HgCdSSe (No. 186)
functional: WC
remark: doubtful: it includes the strain energy of another functional's geometry
enthalpy of formation: -0.36 eV atom⁻¹

ordered Ga0.5Al0.5N (No. 25)
functional: DFT (PBEsol)
enthalpy of formation: -1.01 eV atom⁻¹

Zr3S2Se2Te2 (No. 12)
functional: PET-OMat-S (machine-learned potential)
remark: doubtful: it includes the strain energy of another functional's geometry
enthalpy of formation: -1.26 eV atom⁻¹

Sr2TiGeO6 (No. 225)
functional: SOGGA
enthalpy of formation: -2.81 eV atom⁻¹

Cs2SrSn2Se4 (No. 12)
functional: DFT (PBEsol)
enthalpy of formation: -1.10 eV atom⁻¹

AlB2-type BaGa2
functional: HSE06 hybrid DFT
enthalpy of formation: -0.52 eV atom⁻¹

ordered GaSe0.75S0.25 (No. 8)
functional: HSE06+D3(BJ)
enthalpy of formation: -0.71 eV atom⁻¹

V2Pt3 (No. 139)
functional: vdW-DF3-opt2
enthalpy of formation: -0.56 eV atom⁻¹

Hg6STe5 (C222)
functional: DFT (PBEsol)
enthalpy of formation: -0.15 eV atom⁻¹

Ti2W2C3 (No. 139)
functional: r2SCAN meta-GGA
enthalpy of formation: -0.46 eV atom⁻¹

ordered CdS0.75Se0.25 (No. 139)
functional: optB88-vdW
enthalpy of formation: -0.67 eV atom⁻¹

Sn2TaSe4Te2 (No. 12)
functional: DFT-LDA
remark: doubtful: it includes the strain energy of another functional's geometry
enthalpy of formation: -0.31 eV atom⁻¹

InSbSe3 (No. 36)
functional: rVV10
enthalpy of formation: -0.35 eV atom⁻¹

HgSiN2 (No. 122)
functional: PET-OMAD-S (machine-learned potential)
enthalpy of formation: -0.37 eV atom⁻¹

NiNbP2 (No. 194)
functional: DFT (PBEsol)
enthalpy of formation: -0.85 eV atom⁻¹

ScIn2 (No. 191)
functional: r2SCAN meta-GGA
enthalpy of formation: -0.39 eV atom⁻¹